{"formula": "a-InGaZnO4 at a low density of 5.24 g/cm³", "case": "O atom (neighbours Ga at 1.83 Å (which has 4 O), In at 2.15 Å (5 O), In at 2.18 Å (5 O)), defect-free, quenched sample 5, 1 eV broadening, energy scale calibrated to ZnO's measured peak", "xc": "LAK with a full core hole on r2SCAN geometries", "remark": "such values missed their lab check; a learned potential made the glass", "rising-edge energy at 0.25 Mb in the O K-edge absorption spectrum [eV]": 531.64, "E_centroid (O K-edge XAS, 528–548 eV) [eV]": 538.20, "1st peak energy in O K-XANES (of 2 peaks) [eV]": 533.2, "absorption peak position E_peak at the O K edge (peak 2 of 2) [eV]": 541.3}